First-principles data

Task: estimate the DD-PBE0 result for molecular O₂ at an interstitial site in a-InGaZnO₄ generated with a cooling rate of 3 K/ps (void-adjacent site where it sits as triplet O₂ in charge state 0, neither O bonded to a metal) (remark: a learned potential made the glass; not checked against measurements, and a related check on crystals missed; one site in one model).
Answer: (−2/0) defect level below the bottom of the conduction band 0.97 eV, (−1/0) defect level below the bottom of the conduction band 0.79 eV and (−2/−1) defect level below the bottom of the conduction band 1.15 eV